Calculated properties

BeZn$_{4}$Se$_{3}$Te$_{2}$ (Imm2), Ga$_{\mathrm{Zn}}$ (site 2 of 4), 1 out of 12
functional: r2SCAN+D3(BJ)
energy of substitution: 1.55 eV